Relaxed structures from a DFT study of Zn at the coincidence interface of W(001) with TiN(001)

They can include metastable forms and reference structures, such as a clean host or a free molecule. Learned potentials proposed many of the starting structures, and made any amorphous part.

A slab (N36Ti36W71Zn), relaxed in r2SCAN with the first 26 atoms held:
144
Lattice="6.3378 6.3378 0 -6.3378 6.3378 0 0 0 34.14" pbc="T T F"
N 4.22 8.4 12.74
Ti -2.116 4.141 12.835
Ti 2.026 4.206 12.84
N -2.119 6.201 12.781
Ti 0.068 2.067 12.921
N -0.037 4.132 12.942
Ti -4.272 6.193 12.874
Ti 0.036 6.19 12.873
Ti 2.041 8.398 12.907
Ti 0.068 10.536 12.866
Ti 4.22 6.175 13.001
N 2.133 6.314 12.973
N 6.306 6.317 12.971
N -4.193 8.297 13.003
N -0.04 8.288 12.989
Ti -2.117 8.389 13.007
N 2.137 10.468 12.963
N -2.12 10.441 13.229
W -0.519 0.673 15.1
W -3.765 3.986 15.102
W -0.496 3.985 15.098
W 2.596 7.008 15.104
W -3.68 7.329 15.145
W -0.574 7.338 15.132
W 2.849 3.907 15.223
W -0.785 10.265 15.238
Zn 0.411 10.934 4.089
N -0.006 2.021 6.503
N -2.117 4.131 6.499
N 2.115 4.129 6.535
N -0.008 6.249 6.51
N 4.214 6.248 6.509
N -4.218 6.257 6.524
N -2.119 8.355 6.512
N 2.112 8.352 6.51
Ti 4.217 8.355 6.643
N -0.023 10.457 6.556
Ti 2.12 10.468 6.647
Ti -0.006 4.129 6.667
Ti -2.121 6.247 6.652
Ti 2.114 6.248 6.679
Ti -0.008 8.347 6.674
Ti -4.225 8.353 6.679
Ti -2.126 10.471 6.683
Ti -0.011 12.597 6.655
N -2.118 6.246 8.645
N 4.22 8.356 8.639
Ti 0.003 2.015 8.663
Ti -2.122 4.135 8.656
N -0.007 4.128 8.655
Ti 2.103 4.138 8.715
Ti -4.243 6.237 8.675
Ti 0.004 6.238 8.676
N 2.113 6.248 8.682
Ti 4.223 6.24 8.661
N -4.227 8.359 8.685
Ti -2.117 8.36 8.671
N -0.009 8.359 8.682
Ti 2.098 8.36 8.669
N -2.118 10.47 8.696
Ti 0.002 10.479 8.696
N 2.109 10.467 8.655
N -0.011 12.586 8.678
Ti -0.018 4.121 10.747
N 0.006 2.023 10.804
N -2.119 4.132 10.767
N 2.115 4.132 10.807
N -4.233 6.245 10.794
N -0.003 6.247 10.79
N 4.22 6.23 10.835
Ti -2.119 6.289 10.803
Ti 2.136 6.277 10.798
Ti -4.198 8.347 10.821
Ti -0.042 8.348 10.819
Ti 4.224 8.325 10.817
N -2.118 8.374 10.848
N 2.097 8.361 10.804
Ti -2.115 10.459 10.849
N -0.012 10.47 10.819
Ti 2.114 10.46 10.758
Ti -0.034 12.613 10.804
W -2.131 2.386 16.593
W 1.019 2.396 16.637
W -5.287 5.553 16.624
W -2.129 5.565 16.6
W 1.024 5.552 16.62
W 1.055 8.735 16.638
W 4.203 5.591 16.712
W -2.131 8.706 16.778
W -3.707 3.977 18.247
W -0.558 3.976 18.247
W -0.543 0.816 18.257
W 2.607 3.981 18.277
W -3.725 7.128 18.267
W -0.537 7.129 18.261
W 2.616 7.155 18.261
W -0.534 10.319 18.284
W -2.133 2.395 19.811
W 1.03 2.39 19.831
W -5.298 5.56 19.831
W -2.133 5.554 19.819
W 1.035 5.561 19.833
W 4.207 5.568 19.848
W 1.043 8.729 19.832
W -2.131 8.728 19.865
W -0.549 0.807 21.415
W -3.716 3.974 21.414
W -0.548 3.976 21.421
W 2.621 3.975 21.418
W -3.716 7.145 21.419
W -0.547 7.143 21.412
W 2.621 7.146 21.426
W -0.546 10.315 21.423
W -2.13 2.393 22.988
W 1.032 2.395 23
W -5.299 5.562 23
W -2.128 5.555 22.997
W 1.032 5.555 23.007
W 4.202 5.56 23.008
W -2.134 8.727 23.013
W 1.037 8.725 23.002
W -0.552 0.819 24.573
W -3.705 3.971 24.572
W -0.541 3.982 24.613
W 2.6 3.964 24.556
W -0.558 7.122 24.555
W 2.619 7.143 24.597
W -3.698 7.161 24.574
W -0.548 10.312 24.571
W -2.112 2.412 26.148
W -5.271 5.591 26.146
W 1.053 2.394 26.198
W 4.171 5.52 26.17
W -2.128 5.577 26.198
W 1.028 5.552 26.218
W -2.132 8.73 26.214
W 0.997 8.696 26.167
W 2.609 3.948 27.572
W 5.628 6.955 27.63
W -0.573 7.136 27.571
W -3.693 7.162 27.584
W 2.812 7.339 27.645
W 2.432 10.155 27.629
W -0.339 10.518 27.64

A slab (N36Ti36W71Zn), relaxed in r2SCAN with the first 26 atoms held:
144
Lattice="6.3378 6.3378 0 -6.3378 6.3378 0 0 0 34.14" pbc="T T F"
N 4.22 8.4 12.74
Ti -2.116 4.141 12.835
Ti 2.026 4.206 12.84
N -2.119 6.201 12.781
Ti 0.068 2.067 12.921
N -0.037 4.132 12.942
Ti -4.272 6.193 12.874
Ti 0.036 6.19 12.873
Ti 2.041 8.398 12.907
Ti 0.068 10.536 12.866
Ti 4.22 6.175 13.001
N 2.133 6.314 12.973
N 6.306 6.317 12.971
N -4.193 8.297 13.003
N -0.04 8.288 12.989
Ti -2.117 8.389 13.007
N 2.137 10.468 12.963
N -2.12 10.441 13.229
W -0.519 0.673 15.1
W -3.765 3.986 15.102
W -0.496 3.985 15.098
W 2.596 7.008 15.104
W -3.68 7.329 15.145
W -0.574 7.338 15.132
W 2.849 3.907 15.223
W -0.785 10.265 15.238
Zn -2.158 6.307 3.714
N -0.007 2.019 6.5
N -2.118 4.121 6.502
N 2.115 4.129 6.529
N -4.237 6.248 6.512
N 0 6.249 6.51
N 4.22 6.245 6.504
N -2.118 8.366 6.513
N 2.109 8.357 6.503
N -0.013 10.467 6.53
Ti -2.119 6.246 6.625
Ti 4.22 8.357 6.647
Ti -0.005 4.13 6.666
Ti 2.112 6.245 6.68
Ti -4.228 8.357 6.678
Ti -0.007 8.358 6.679
Ti -2.117 10.469 6.692
Ti 2.107 10.468 6.667
Ti -0.009 12.583 6.681
N -2.118 6.246 8.643
N 4.22 8.357 8.639
Ti 0.001 2.017 8.666
Ti -2.119 4.141 8.654
N -0.006 4.13 8.654
Ti 2.106 4.138 8.713
Ti -4.232 6.241 8.674
Ti -0.003 6.241 8.671
N 2.111 6.248 8.681
Ti 4.22 6.241 8.662
N -4.227 8.36 8.683
Ti -2.118 8.354 8.664
N -0.009 8.36 8.683
Ti 2.101 8.357 8.669
N -2.117 10.469 8.7
Ti -0.003 10.475 8.714
N 2.107 10.468 8.657
N -0.009 12.584 8.684
Ti -0.019 4.122 10.746
N 0.007 2.024 10.804
N -2.119 4.132 10.767
N 2.114 4.132 10.808
N -4.233 6.246 10.794
N -0.003 6.246 10.79
N 4.22 6.23 10.835
Ti -2.118 6.289 10.805
Ti 2.136 6.277 10.796
Ti -4.197 8.347 10.821
Ti -0.041 8.346 10.817
Ti 4.224 8.325 10.817
N -2.118 8.374 10.847
N 2.097 8.362 10.803
Ti -2.116 10.46 10.845
N -0.012 10.47 10.82
Ti 2.116 10.461 10.755
Ti -0.034 12.615 10.801
W -2.131 2.386 16.593
W 1.019 2.396 16.637
W -5.287 5.554 16.623
W -2.129 5.565 16.6
W 1.024 5.553 16.62
W 1.056 8.736 16.638
W 4.203 5.592 16.712
W -2.13 8.706 16.779
W -3.706 3.977 18.247
W -0.558 3.977 18.247
W -0.543 0.817 18.257
W 2.607 3.982 18.277
W -3.725 7.129 18.267
W -0.537 7.13 18.261
W 2.617 7.156 18.261
W -0.534 10.319 18.284
W -2.132 2.396 19.811
W 1.03 2.39 19.831
W -5.298 5.56 19.831
W -2.132 5.555 19.819
W 1.036 5.562 19.833
W 4.207 5.568 19.848
W 1.043 8.73 19.832
W -2.131 8.728 19.865
W -0.549 0.808 21.415
W -3.716 3.975 21.414
W -0.548 3.977 21.422
W 2.621 3.976 21.418
W -3.716 7.145 21.419
W -0.547 7.144 21.412
W 2.622 7.147 21.426
W -0.546 10.315 21.423
W -2.13 2.393 22.988
W 1.032 2.396 23
W -5.299 5.562 23
W -2.127 5.556 22.997
W 1.032 5.556 23.007
W 4.202 5.561 23.008
W -2.134 8.728 23.013
W 1.038 8.725 23.002
W -0.552 0.819 24.573
W -3.705 3.972 24.572
W -0.541 3.983 24.613
W 2.6 3.965 24.556
W -0.558 7.123 24.555
W 2.62 7.143 24.598
W -3.697 7.162 24.574
W -0.548 10.313 24.571
W -2.111 2.413 26.148
W -5.271 5.592 26.146
W 1.054 2.394 26.198
W 4.172 5.521 26.17
W -2.128 5.578 26.198
W 1.028 5.553 26.218
W -2.132 8.73 26.214
W 0.997 8.697 26.167
W 2.609 3.949 27.572
W 5.629 6.956 27.63
W -0.572 7.137 27.572
W -3.693 7.163 27.584
W 2.812 7.339 27.644
W 2.432 10.156 27.629
W -0.339 10.519 27.64

A slab (N36Ti36W70Zn), relaxed in r2SCAN with the first 26 atoms held:
143
Lattice="6.3378 6.3378 0 -6.3378 6.3378 0 0 0 34.14" pbc="T T F"
N 4.22 8.4 12.74
Ti -2.116 4.141 12.835
Ti 2.026 4.206 12.84
N -2.119 6.201 12.781
Ti 0.068 2.067 12.921
N -0.037 4.132 12.942
Ti -4.272 6.193 12.874
Ti 0.036 6.19 12.873
Ti 2.041 8.398 12.907
Ti 0.068 10.536 12.866
Ti 4.22 6.175 13.001
N 2.133 6.314 12.973
N 6.306 6.317 12.971
N -4.193 8.297 13.003
N -0.04 8.288 12.989
Ti -2.117 8.389 13.007
N 2.137 10.468 12.963
N -2.12 10.441 13.229
W -0.519 0.673 15.1
W -3.765 3.986 15.102
W -0.496 3.985 15.098
W 2.596 7.008 15.104
W -3.68 7.329 15.145
W -0.574 7.338 15.132
W 2.849 3.907 15.223
W -0.785 10.265 15.238
N -0.006 2.019 6.5
N -2.119 4.13 6.495
N 2.115 4.129 6.529
N -4.228 6.248 6.506
N -0.008 6.249 6.504
N 4.22 6.244 6.501
N -2.118 8.357 6.508
N 2.109 8.357 6.503
N -0.013 10.467 6.53
Ti 4.22 8.357 6.645
Ti -0.005 4.13 6.668
Ti -2.118 6.245 6.653
Ti 2.112 6.245 6.678
Ti -4.228 8.355 6.68
Ti -0.009 8.357 6.681
Ti -2.118 10.469 6.691
Ti 2.108 10.469 6.669
Ti -0.01 12.582 6.68
N -2.118 6.246 8.645
N 4.22 8.356 8.639
Ti 0.002 2.018 8.665
Ti -2.118 4.134 8.657
N -0.006 4.13 8.655
Ti 2.104 4.137 8.713
Ti -4.238 6.241 8.677
Ti 0.003 6.241 8.675
N 2.113 6.247 8.68
Ti 4.22 6.242 8.66
N -4.227 8.359 8.685
Ti -2.118 8.358 8.668
N -0.009 8.359 8.685
Ti 2.101 8.357 8.668
N -2.118 10.47 8.699
Ti -0.002 10.474 8.714
N 2.107 10.468 8.659
N -0.01 12.584 8.683
Ti -0.018 4.121 10.747
N 0.006 2.024 10.804
N -2.119 4.133 10.768
N 2.114 4.133 10.808
N -4.233 6.245 10.794
N -0.003 6.246 10.791
N 4.22 6.23 10.836
Ti -2.118 6.289 10.802
Ti 2.136 6.277 10.796
Ti -4.198 8.348 10.82
Ti -0.041 8.347 10.816
Ti 4.224 8.325 10.817
N -2.118 8.373 10.848
N 2.097 8.361 10.803
Ti -2.116 10.46 10.844
N -0.012 10.47 10.82
Ti 2.116 10.46 10.756
Ti -0.034 12.614 10.8
W -2.132 2.384 16.596
W 1.018 2.394 16.637
W -5.288 5.552 16.623
W -2.13 5.564 16.6
W 1.023 5.552 16.62
W 1.054 8.734 16.638
W 4.202 5.59 16.712
W -2.131 8.705 16.777
W -3.707 3.975 18.245
W -0.559 3.974 18.247
W -0.544 0.816 18.256
W 2.605 3.979 18.277
W -3.726 7.126 18.268
W -0.538 7.127 18.262
W 2.615 7.154 18.261
W -0.535 10.317 18.286
W -2.134 2.393 19.814
W 1.028 2.388 19.832
W -5.3 5.558 19.832
W -2.134 5.551 19.82
W 1.033 5.558 19.832
W 4.204 5.566 19.847
W 1.042 8.726 19.831
W -2.134 8.724 19.863
W -0.55 0.806 21.412
W -3.717 3.972 21.41
W -0.55 3.973 21.418
W 2.618 3.972 21.418
W -3.72 7.139 21.424
W -0.549 7.139 21.413
W 2.62 7.144 21.423
W -0.55 10.31 21.432
W -2.131 2.391 22.999
W 1.032 2.39 23.004
W -5.305 5.554 23
W -2.132 5.554 23.001
W 1.032 5.554 23.004
W 4.202 5.555 23.005
W -2.136 8.725 23.012
W 1.033 8.725 23
W -0.549 0.807 24.557
W -3.715 3.973 24.557
W -0.541 3.98 24.604
W 2.607 3.969 24.556
W -3.718 7.14 24.579
W -0.552 7.128 24.554
W 2.622 7.145 24.582
W -0.556 10.305 24.58
W -2.111 2.412 26.186
W 1.027 2.394 26.213
W -2.126 5.547 26.211
W 4.192 5.547 26.174
W -5.305 5.554 26.176
W 1.031 5.551 26.215
W -2.138 8.723 26.186
W 1.026 8.717 26.17
W -0.589 0.719 27.55
W 2.648 3.963 27.547
W -3.72 7.13 27.542
W -0.557 7.169 27.542
W -3.808 3.932 27.555
W 2.714 7.244 27.562
Zn -0.546 10.313 27.783

A slab (N36Ti36W70Zn), relaxed in r2SCAN with the first 26 atoms held:
143
Lattice="6.3378 6.3378 0 -6.3378 6.3378 0 0 0 34.14" pbc="T T F"
N 4.22 8.4 12.74
Ti -2.116 4.141 12.835
Ti 2.026 4.206 12.84
N -2.119 6.201 12.781
Ti 0.068 2.067 12.921
N -0.037 4.132 12.942
Ti -4.272 6.193 12.874
Ti 0.036 6.19 12.873
Ti 2.041 8.398 12.907
Ti 0.068 10.536 12.866
Ti 4.22 6.175 13.001
N 2.133 6.314 12.973
N 6.306 6.317 12.971
N -4.193 8.297 13.003
N -0.04 8.288 12.989
Ti -2.117 8.389 13.007
N 2.137 10.468 12.963
N -2.12 10.441 13.229
W -0.519 0.673 15.1
W -3.765 3.986 15.102
W -0.496 3.985 15.098
W 2.596 7.008 15.104
W -3.68 7.329 15.145
W -0.574 7.338 15.132
W 2.849 3.907 15.223
W -0.785 10.265 15.238
N -0.006 2.019 6.5
N -2.118 4.13 6.495
N 2.115 4.129 6.529
N -4.228 6.247 6.506
N -0.008 6.248 6.504
N 4.22 6.244 6.501
N -2.118 8.357 6.508
N 2.109 8.357 6.502
N -0.013 10.467 6.529
Ti 4.22 8.357 6.644
Ti -0.005 4.13 6.667
Ti -2.118 6.245 6.653
Ti 2.112 6.245 6.678
Ti -4.227 8.355 6.68
Ti -0.008 8.356 6.681
Ti -2.117 10.469 6.691
Ti 2.108 10.469 6.669
Ti -0.009 12.583 6.679
N -2.118 6.246 8.645
N 4.22 8.356 8.639
Ti 0.002 2.018 8.665
Ti -2.118 4.134 8.656
N -0.006 4.13 8.655
Ti 2.105 4.136 8.713
Ti -4.238 6.241 8.677
Ti 0.003 6.241 8.675
N 2.113 6.247 8.68
Ti 4.22 6.242 8.66
N -4.227 8.359 8.685
Ti -2.118 8.358 8.667
N -0.009 8.359 8.685
Ti 2.101 8.357 8.668
N -2.117 10.47 8.699
Ti -0.002 10.474 8.713
N 2.108 10.468 8.659
N -0.01 12.584 8.683
Ti -0.018 4.121 10.746
N 0.006 2.024 10.804
N -2.119 4.133 10.767
N 2.114 4.133 10.808
N -4.233 6.245 10.793
N -0.003 6.246 10.791
N 4.22 6.23 10.835
Ti -2.118 6.289 10.802
Ti 2.136 6.277 10.796
Ti -4.198 8.348 10.82
Ti -0.041 8.347 10.816
Ti 4.224 8.325 10.817
N -2.118 8.374 10.847
N 2.097 8.361 10.803
Ti -2.116 10.46 10.844
N -0.012 10.47 10.819
Ti 2.116 10.46 10.755
Ti -0.033 12.614 10.8
W -2.131 2.386 16.593
W 1.018 2.395 16.637
W -5.287 5.553 16.624
W -2.13 5.563 16.598
W 1.024 5.552 16.62
W 1.055 8.736 16.637
W 4.202 5.591 16.713
W -2.131 8.704 16.778
W -3.707 3.976 18.249
W -0.557 3.975 18.247
W -0.543 0.816 18.257
W 2.606 3.98 18.278
W -3.726 7.128 18.266
W -0.537 7.129 18.264
W 2.616 7.154 18.258
W -0.534 10.318 18.28
W -2.132 2.394 19.813
W 1.031 2.389 19.834
W -5.299 5.56 19.833
W -2.132 5.554 19.818
W 1.035 5.56 19.831
W 4.205 5.566 19.848
W 1.043 8.728 19.833
W -2.133 8.727 19.863
W -0.549 0.807 21.414
W -3.716 3.975 21.424
W -0.55 3.975 21.42
W 2.62 3.975 21.416
W -3.719 7.142 21.42
W -0.548 7.143 21.417
W 2.621 7.145 21.418
W -0.548 10.313 21.413
W -2.132 2.396 22.994
W 1.029 2.394 23.006
W -5.297 5.555 23.006
W -2.133 5.553 22.994
W 1.029 5.555 23.004
W 4.203 5.562 23.006
W -2.134 8.725 23.01
W 1.042 8.731 23.004
W -0.551 10.311 24.544
W -0.548 0.817 24.558
W -3.701 3.975 24.6
W -0.555 3.974 24.611
W 2.611 3.974 24.555
W -3.719 7.137 24.576
W -0.55 7.135 24.559
W 2.621 7.147 24.578
W -2.115 2.362 26.183
W 1.044 2.394 26.207
W -5.325 5.571 26.188
W -2.12 5.587 26.183
W 1.042 5.552 26.197
W 4.203 5.559 26.19
W -2.144 8.727 26.191
W 1.019 8.72 26.18
W -0.562 10.293 27.539
W -0.555 0.814 27.556
W 2.666 3.993 27.569
W -3.717 7.117 27.567
W 2.613 7.144 27.566
W -0.543 7.156 27.554
Zn -3.739 3.976 27.668
